[hybrid DFT (HSE06)] HgLi2Cl4 (P-42m, #111): calculated smallest direct band-gap energy E_g,dir = 4.11 eV, bandgap calculated with spin–orbit coupling (SOC) = 4.08 eV, calculated lowest direct energy gap with spin–orbit effects = 4.08 eV